Computed values

| Compound | Space group | Method | Wavelength of the reflectance dip [nm] | Reflectance R(λ_dip) [%] |
|---|---|---|---|---|
| intermetallic Yb2Pd2Cd | P4/mbm, No. 127 | r²SCAN | 390 | 42 |
| calcium lanthanum selenide (CaLa5Se6) | C2/m, No. 12 | r²SCAN+rVV10 | 420 | 8 |
| Y2HfIr4Ge3 | P-4m2 | r²SCAN | 570 | 42 |
| yttrium scandium silver oxide (YSc2AgO) | P4/mmm, No. 123 | r²SCAN | 620 | 47 |
| indium tin telluride (InSn2Te4) | I-42d, No. 122 | r²SCAN+rVV10 | 540 | 37 |
| intermetallic V5Mn4Co | P4/mmm, No. 123 | r²SCAN | 580 | 49 |
| protactinium silicide (PaSi2) | P6/mmm, No. 191 | r²SCAN | 560 | 43 |
| intermetallic PrZnGa | P6_3/mmc, No. 194 | r²SCAN | 460 | 36 |
| intermetallic In2SnBi2 | C2/m, No. 12 | r²SCAN+rVV10 | 440 | 72 |
| intermetallic ZrTiCoIr | F-43m, No. 216 | r²SCAN | 670 | 42 |
| Sc4SeS3 | Cmmm | r²SCAN | 410 | 5 |
| intermetallic CaNbIr | P4/nmm, No. 129 | r²SCAN | 450 | 33 |